an isolated pair of neutral Zr and Pb atoms, lowest electronic state found, spin-unrestricted / scalar-relativistic PBE0 (remark: unlike r2SCAN's) / difference between the numbers of majority- and minority-spin electrons at 2.4 Å 0.00
cyclo[CH₂CHCHCHCHCH]* → C₆H₆* + H* on Ni(111) / r2SCAN+rVV10//rev-vdW-DF2 (remark: the same calculation in rev-vdW-DF2 missed its lab check) / barrier height from the adsorbed reactant to the transition state 0.44 eV
polar orthorhombic (Pca21) Hf0.5Zr0.5O2 with Si on 6.25% of the cation sites, clamped to the polar phase's (001) plane at +1% biaxial strain, in its own lowest orientation, one quasi-random Hf15Zr15Si2O64 cell / r2SCAN+rVV10 / average Bader charge per Si atom 3.31 e / average Bader charge per Hf atom 2.73 e / average Bader charge per Zr atom 2.69 e / average Bader charge per O atom -1.37 e
Si, substitutional Ga atom (Ga(Si)), charge -1, atom: Si with 3 Si at 2.34 to 2.35 Å and 1 Ga at 2.38 Å, 2.4 Å from the defect / HSE06 ΔSCF on r2SCAN geometries (remark: such values missed their lab check; one k-point can split like atoms by about 0.3 eV; the frozen core may make Si's shifts 10 to 20% too large) / Si 2p binding energy shift with respect to the pristine bulk -0.74 eV
Ca₄Pd₄Si₃ in C2/c, r²SCAN geometry, b < c < a setting / LAK / mean Fermi velocity vF 4.29 ×10⁵ m/s
one N atom replacing one O atom in a-Ga₂O₃, O site, d(Ga–O) = 1.83, 1.90, 1.93 Å in the defect-free cell, EF = E_CBM, chemical potentials from ½N₂ and ½O₂ / DFT-r2SCAN (remark: a learned potential made the glass; not checked against measurements, and a related check on crystals missed; a single hole may be bound too weakly; one site in one model) / formation energy of the defect in the 0 charge state 4.48 eV
amorphous indium gallium zinc oxide with an atomic ratio of In:Ga:Zn = 2:1:3, O atom (neighbours Ga at 1.83 Å (which has 4 O), Zn at 1.95 Å (4 O), In at 2.10 Å (6 O); H at 2.20 Å; 2.2 Å from the defect) at interstitial H (charge 0; as H on metal; nearest metals Zn at 1.8 Å, Zn at 1.9 Å, Zn at 2.6 Å, Ga at 2.6 Å and Zn at 3.0 Å) / HSE06 on r2SCAN geometries (remark: a learned potential made the glass; the structure isn't a minimum in HSE06; this form is never the stable one in HSE06) / s contribution to the local spin moment in the PAW sphere 0.003 electrons / p spin population ρp inside the atom's PAW sphere 0.085 electrons
*(CH₃)₃CNH + *O → *(CH₃)₃CN + *OH on Mo(110) / optB88-vdW//rev-vdW-DF2 (remark: the same calculation in rev-vdW-DF2 missed its lab check) / activation barrier with respect to the separately adsorbed reactants 0.97 eV